Relaxed structures from a DFT study of the reaction Ni(CH2CHCH2)(Cp)* → Ni(CH2CCH2)(Cp)* + H* on Si-terminated NiSi2(111) precovered with 5.2 H per nm²

They can include metastable forms and reference structures, such as a clean host or a free molecule. Learned potentials proposed many of the starting structures, and made any amorphous part.

A slab (H6Ni36Si72), relaxed in rev-vdW-DF2 with the first 54 atoms held:
114
Lattice="11.5344 0 0 -5.7672 9.9891 0 0 0 30" pbc="T T F"
Si 0 2.22 6
Si 3.845 2.22 6
Si 7.69 2.22 6
Si -1.922 5.55 6
Si 1.922 5.55 6
Si 5.767 5.55 6
Si -3.845 8.879 6
Si 0 8.879 6
Si 3.845 8.879 6
Ni 1.922 1.11 6.785
Ni 5.767 1.11 6.785
Ni 9.612 1.11 6.785
Ni 0 4.44 6.785
Ni 3.845 4.44 6.785
Ni 7.69 4.44 6.785
Ni -1.922 7.769 6.785
Ni 1.922 7.769 6.785
Ni 5.767 7.769 6.785
Si 0 0 7.57
Si 3.845 0 7.57
Si 7.69 0 7.57
Si -1.922 3.33 7.57
Si 1.922 3.33 7.57
Si 5.767 3.33 7.57
Si -3.845 6.659 7.57
Si 0 6.659 7.57
Si 3.845 6.659 7.57
Si 1.922 1.11 9.139
Si 5.767 1.11 9.139
Si 9.612 1.11 9.139
Si 0 4.44 9.139
Si 3.845 4.44 9.139
Si 7.69 4.44 9.139
Si -1.922 7.769 9.139
Si 1.922 7.769 9.139
Si 5.767 7.769 9.139
Ni 0 0 9.924
Ni 3.845 0 9.924
Ni 7.69 0 9.924
Ni -1.922 3.33 9.924
Ni 1.922 3.33 9.924
Ni 5.767 3.33 9.924
Ni -3.845 6.659 9.924
Ni 0 6.659 9.924
Ni 3.845 6.659 9.924
Si 0 2.22 10.709
Si 3.845 2.22 10.709
Si 7.69 2.22 10.709
Si -1.922 5.55 10.709
Si 1.922 5.55 10.709
Si 5.767 5.55 10.709
Si -3.845 8.879 10.709
Si 0 8.879 10.709
Si 3.845 8.879 10.709
Si -1.895 3.309 12.296
Si 1.954 3.312 12.298
Si 5.796 3.309 12.277
Si -3.816 6.643 12.288
Si 0.032 6.646 12.296
Si 3.878 6.641 12.289
Si -5.735 9.971 12.289
Si -1.89 9.974 12.277
Si 1.953 9.971 12.277
Ni 3.883 2.197 13.038
Ni 7.712 2.193 13.037
Ni 5.801 5.53 13.035
Ni -3.811 8.861 13.035
Ni 0.034 8.872 13.036
Ni 3.881 8.859 13.033
Ni 0.031 2.19 13.064
Ni -1.9 5.536 13.061
Ni 1.965 5.539 13.065
Si 1.967 1.087 13.825
Si 9.635 1.086 13.824
Si 0.034 4.421 13.764
Si 3.887 4.412 13.826
Si 7.717 4.41 13.822
Si 5.803 7.749 13.798
Si -1.884 7.761 13.821
Si 1.955 7.763 13.823
Si 5.8 1.091 13.867
Si 7.731 2.181 15.447
Si 0.055 8.863 15.447
Si 0.057 2.175 15.529
Si 3.914 2.181 15.451
Si -1.879 5.525 15.526
Si 1.991 5.524 15.529
Si 5.82 5.522 15.476
Si -3.794 8.849 15.476
Si 3.905 8.845 15.476
Ni 0.055 4.409 15.998
Ni 5.824 7.738 16.042
Ni 1.997 1.073 16.086
Ni 9.649 1.072 16.083
Ni 3.915 4.394 16.086
Ni 7.729 4.394 16.082
Ni -1.863 7.758 16.082
Ni 1.975 7.757 16.083
Ni 5.824 1.077 16.174
Si -1.863 3.3 16.891
Si 1.973 3.301 16.895
Si 5.824 3.313 16.914
Si -3.795 6.631 16.914
Si 0.056 6.625 16.89
Si 3.909 6.633 16.919
Si -5.712 9.948 16.919
Si -1.88 9.949 16.914
Si 1.989 9.951 16.91
H -1.745 3.378 18.388
H 1.84 3.379 18.391
H 0.048 6.486 18.388
H -3.779 6.62 18.418
H 3.887 6.628 18.424
H -5.72 9.969 18.424
